Computed values

formula	symmetry	functional	result	experiment
rhombohedral copper antimony ditelluride	R-3m, No. 166	PBEsol	crystallographic density D_x 7.438 g cm⁻³; mean nearest-neighbor separation 2.841 Å; cell length a 4.104 Å; lattice constant c 20.23 Å; mean distance between the copper site and the 6 closest atoms 2.767 Å	-
trigonal MoNbSe₂Te₂	P3m1, No. 156	PBE+D3(BJ)	crystallographic density D_x 7.414 g cm⁻³; mean nearest-neighbor separation 2.627 Å; cell length a 3.456 Å; lattice constant c 13.03 Å; mean distance between the molybdenum site and the 6 closest atoms 2.636 Å	-
orthorhombic Ag₈Rb₂Se₃Te₃	Pmm2, No. 25	PBEsol	crystallographic density D_x 6.829 g cm⁻³; mean nearest-neighbor separation 2.796 Å; cell length a 4.337 Å; b lattice parameter 10.57 Å; lattice constant c 8.769 Å; mean distance between the rubidium site and the 20 closest atoms 3.976 Å	-
orthorhombic Ir₂O₈RuTa	Cmm2, No. 35	PBEsol	crystallographic density D_x 10.09 g cm⁻³; mean nearest-neighbor separation 1.974 Å; cell length a 6.436 Å; b lattice parameter 6.556 Å; lattice constant c 6.196 Å; mean distance between the tantalum site and the 6 closest atoms 1.987 Å	-
orthorhombic SSe₂Sn₄Te	Pmmm, No. 47	PBEsol	crystallographic density D_x 6.156 g cm⁻³; mean nearest-neighbor separation 2.935 Å; cell length a 4.217 Å; b lattice parameter 6.021 Å; lattice constant c 8.419 Å; mean distance between the tin site and the 6 closest atoms 2.991 Å	-
α′-CoFe	-	PBEsol	crystallographic density D_x 8.653 g cm⁻³; mean nearest-neighbor separation 2.428 Å; cell length a 2.803 Å; mean distance between the cobalt site and the 8 closest atoms 2.428 Å	density = 8.2 g/cm³ (wairauite), a = 2.855 Å (CsCl type (B2))
KLaSn2O6	P4/mmm	LDA	crystallographic density D_x 6.507 g cm⁻³; mean nearest-neighbor separation 2.166 Å; cell length a 4.011 Å; lattice constant c 8.111 Å; mean distance between the tin site and the 6 closest atoms 2.029 Å	-
trigonal GaN₄Y₃	P3m1, No. 156	PBEsol	crystallographic density D_x 5.095 g cm⁻³; mean nearest-neighbor separation 2.146 Å; cell length a 3.764 Å; lattice constant c 10.42 Å; mean distance between the yttrium site and the 4 closest atoms 2.236 Å	-
tetragonal GeMgO₂	P4/nmm, No. 129	rev-vdW-DF2	crystallographic density D_x 3.978 g cm⁻³; mean nearest-neighbor separation 2.004 Å; cell length a 3.815 Å; lattice constant c 7.395 Å; mean distance between the magnesium site and the 4 closest atoms 1.959 Å	-
alpha-Sn	Fd-3m	PBEsol	crystallographic density D_x 5.683 g cm⁻³; mean nearest-neighbor separation 2.824 Å; cell length a 6.523 Å; mean distance between the tin site and the 4 closest atoms 2.824 Å	density = 5.75 g/cm³ (grey, diamond, 298 K), a = 6.491 Å (diamond cubic, phase stable below 13.2 C)
L12 PtNi3	Pm-3m	PBEsol	crystallographic density D_x 13.21 g cm⁻³; mean nearest-neighbor separation 2.546 Å; cell length a 3.600 Å; mean distance between the platinum site and the 12 closest atoms 2.546 Å	a = 3.65 Å (L1_2)
monoclinic B₃InN₂P₂	P2₁/m, No. 11	PBE+D3(BJ)	crystallographic density D_x 3.647 g cm⁻³; mean nearest-neighbor separation 1.725 Å; cell length a 5.555 Å; b lattice parameter 3.050 Å; lattice constant c 12.84 Å; conventional unit-cell parameter β 96.76 deg	-